| formula | space group | system | functional | m_e* [m₀] |
|---|---|---|---|---|
| Ta2SrBa2O8 | R-3m | cell parameters taken from Ba2SrV2O8 | HSE06 | 0.43 |